Holes in Sn₂CaO₃ [Pnma] was studied in r2SCAN with spin–orbit coupling, where its S (300 K, doping 1e+18 cm⁻³) equals 606 uV/K, its S (300 K, doping 1e+19 cm⁻³) equals 408 uV/K, its S (300 K, doping 1e+20 cm⁻³) equals 216 uV/K and its S (300 K, doping 1e+21 cm⁻³) equals 67 uV/K.

Electrons in KLa2NbO6 [C2/m] was studied in HSE06 with spin–orbit coupling, where its S (300 K, doping 1e+18 cm⁻³) equals -627 uV/K, its S (300 K, doping 1e+19 cm⁻³) equals -429 uV/K, its S (300 K, doping 1e+20 cm⁻³) equals -233 uV/K and its S (300 K, doping 1e+21 cm⁻³) equals -64 uV/K.

Holes in Ba3Ti3O6(BO3)2 [P-62m] was studied in HSE06 with spin–orbit coupling (remark: The holes are so heavy that they may hop rather than move in bands, which the calculation assumes), where its S (300 K, doping 1e+18 cm⁻³) equals 751 uV/K, its S (300 K, doping 1e+19 cm⁻³) equals 553 uV/K, its S (300 K, doping 1e+20 cm⁻³) equals 356 uV/K and its S (300 K, doping 1e+21 cm⁻³) equals 166 uV/K.

Within r2SCAN with spin–orbit coupling, electrons in BaNb2O6 [Pbam] is found to have a S (300 K, doping 1e+18 cm⁻³) of -564 uV/K, a S (300 K, doping 1e+19 cm⁻³) of -367 uV/K, a S (300 K, doping 1e+20 cm⁻³) of -184 uV/K and a S (300 K, doping 1e+21 cm⁻³) of -71 uV/K.

Holes in VAgRb₂S₄ [Fddd] was studied in r2SCAN with spin–orbit coupling, where its S (300 K, doping 1e+18 cm⁻³) equals 626 uV/K, its S (300 K, doping 1e+19 cm⁻³) equals 428 uV/K, its S (300 K, doping 1e+20 cm⁻³) equals 237 uV/K and its S (300 K, doping 1e+21 cm⁻³) equals 87 uV/K.

Electrons in the conduction band of cubic zirconium(IV) pyrophosphate [Pa3̄] was studied in HSE06 with spin–orbit coupling, where its S (300 K, doping 1e+18 cm⁻³) equals -600 uV/K, its S (300 K, doping 1e+19 cm⁻³) equals -402 uV/K, its S (300 K, doping 1e+20 cm⁻³) equals -213 uV/K and its S (300 K, doping 1e+21 cm⁻³) equals -68 uV/K.

Holes in MgCaBaSb₂ [Cmc2₁] was studied in HSE06 with spin–orbit coupling, where its S (300 K, doping 1e+18 cm⁻³) equals 353 uV/K, its S (300 K, doping 1e+19 cm⁻³) equals 168 uV/K and its S (300 K, doping 1e+20 cm⁻³) equals 54 uV/K.

Electrons in Ba2LaSbO6 [R-3] was studied in HSE06 with spin–orbit coupling, where its S (300 K, doping 1e+18 cm⁻³) equals -451 uV/K, its S (300 K, doping 1e+19 cm⁻³) equals -269 uV/K, its S (300 K, doping 1e+20 cm⁻³) equals -137 uV/K and its S (300 K, doping 1e+21 cm⁻³) equals -43 uV/K.

Electrons in the conduction band of cadmium tin diphosphide chalcopyrite was studied in r2SCAN with spin–orbit coupling, where its S (300 K, doping 1e+18 cm⁻³) equals -180 uV/K and its S (300 K, doping 1e+19 cm⁻³) equals -58 uV/K.

Within r2SCAN with spin–orbit coupling, electrons in the conduction band of Mg₇SiN₆ [Ibam] is found to have a S (300 K, doping 1e+18 cm⁻³) of -329 uV/K, a S (300 K, doping 1e+19 cm⁻³) of -149 uV/K and a S (300 K, doping 1e+20 cm⁻³) of -41 uV/K.

Within HSE06 with spin–orbit coupling, electrons in alpha-BaZr(PO4)2 [C2/m] is found to have a S (300 K, doping 1e+18 cm⁻³) of -679 uV/K, a S (300 K, doping 1e+19 cm⁻³) of -481 uV/K, a S (300 K, doping 1e+20 cm⁻³) of -287 uV/K and a S (300 K, doping 1e+21 cm⁻³) of -108 uV/K.

Within r2SCAN with spin–orbit coupling, electrons in MgHg3S4 [P-43m] (remark: The undoped crystal's own electrons and holes change the coefficient by 10 μV/K or more up to 10¹⁸ per cm³ at 900 K, and the second set's often at heavier doping and lower temperature too. Those values hang on the gap, and on giving electrons and holes the same relaxation time. r2SCAN usually makes a gap too narrow. HSE06 gives these bands a gap of 1.36 eV) is found to have a S (300 K, doping 1e+18 cm⁻³) of -219 uV/K, a S (300 K, doping 1e+19 cm⁻³) of -76 uV/K and a S (300 K, doping 1e+20 cm⁻³) of -24 uV/K.